Calculated properties

compound; space group; system; method; remark; ionization potential [eV]
YBiV2O8; I-4m2, tetragonal; (100)-oriented surface, 3.6 Å thick film; DFT-HSE06; -; 7.86
V2AgO6; P-1, triclinic; (100)-oriented surface, 3.5 Å thick film; HISS; -; 8.10
AlP3; R-3m, rhombohedral; (10-11)-oriented surface, 10.2 Å thick film; r²SCAN+rVV10; -; 4.82
zinc diarsenide; P43212, tetragonal; (001)-oriented surface, 9.7 Å thick film; DFT-PBEsol; -; 4.71
BaBiBO4; C2/m; (110) surface, 9.5 Å film; TM; -; 5.22
Rb2NaIrBr6; P-3m1, trigonal; (11-20)-oriented surface, 11.0 Å thick film; DFT-PBEsol; -; 5.24
Ga3TeSeS; Cm, monoclinic; 2D slab, 2-layer; HSE06+D3; doubtful; 5.44
scandium aluminate; P21/m, monoclinic; (010)-oriented surface, 9.7 Å thick film; DFT-r2SCAN; -; 5.65